Computed values

Q: What does r²SCAN on HSE06 geometries give for a Nb-on-Zr substitution in m-zirconium dioxide (charge -1, spin 1, about C1 symmetry, nucleus: Zr with 7 O at 2.05 to 2.29 Å, 3.43 Å from the atom with the most spin) (remark: hardly checked against measurements for such a metal; the isotropic part is numerically unsure by about 3 MHz; the isotropic part lacks core polarization; in a test radical the isotropic part was over 25% off the all-electron value)?
A: The ⁹¹Zr Fermi contact term A_iso is -1.56 MHz.

Q: What does r²SCAN on HSE06 geometries give for a La-on-Hf substitution in ordered Hf0.5Zr0.5O2 [Pc] (polar orthorhombic phase, Hf and Zr in alternate (001) planes, charge +1, spin 1, about C1 symmetry, nucleus: Zr with 7 O at 2.03 to 2.28 Å, 8.3 Å from the atom with the most spin) (remark: a lower, rearranged state exists; the defect's images may have set the spin's place; the isotropic part is numerically unsure by about 3 MHz; the isotropic part lacks core polarization; in a test radical the isotropic part was over 25% off the all-electron value)?
A: The ⁹¹Zr Fermi contact term A_iso is -5.92 MHz.